DFT results

Within HSE06, BiTiNbO$_{6}$ (P1) is found to have a calculated minimum direct energy gap of 3.77 eV, a bandgap calculated with spin–orbit coupling (SOC) of 3.40 eV and a calculated SOC-corrected minimum direct gap of 3.62 eV.
Within HSE06, Sr$_{3}$SeO$_{6}$ (Cc) is found to have a calculated minimum direct energy gap of 4.44 eV and a bandgap calculated with spin–orbit coupling (SOC) of 4.44 eV.
K$_{3}$Tl$_{3}$NiF$_{8}$ (R-3m) was studied in r²SCAN+U, where its calculated minimum direct energy gap equals 3.75 eV and its bandgap calculated with spin–orbit coupling (SOC) equals 3.49 eV.
Within GW (G0W0 from r²SCAN), orthorhombic perovskite BaTiO$_{3}$ is found to have a calculated minimum direct energy gap of 4.48 eV, a Z$_{VBM}$ of 0.74, a quasi-particle pole strength at the conduction band bottom of 0.75, a bandgap calculated with spin–orbit coupling (SOC) of 4.02 eV and a calculated SOC-corrected minimum direct gap of 4.46 eV. In the lab, BaTiO3 (tetragonal, P4mm) shows a smallest direct gap of 3.05 eV (single crystal, 298 K, from k^2 extrapolation, optical absorption edge) and a band gap of 3.3 eV.
Within r²SCAN+rVV10, Cu3I2Cl (Imm2) is found to have a calculated minimum direct energy gap of 1.34 eV and a bandgap calculated with spin–orbit coupling (SOC) of 1.26 eV.
Within HSE06, NaLi$_{3}$Mg$_{4}$F$_{12}$ (Im-3) is found to have a calculated minimum direct energy gap of 9.72 eV and a bandgap calculated with spin–orbit coupling (SOC) of 9.63 eV.
Cu$_{2}$HfS$_{3}$ (P2$_{1}$/m) was studied in HSE06, where its calculated minimum direct energy gap equals 1.53 eV, its bandgap calculated with spin–orbit coupling (SOC) equals 1.49 eV and its calculated SOC-corrected minimum direct gap equals 1.53 eV.
Within HSE06, RbKSiSe$_{2}$S (C2/m) is found to have a calculated minimum direct energy gap of 3.46 eV and a bandgap calculated with spin–orbit coupling (SOC) of 3.45 eV.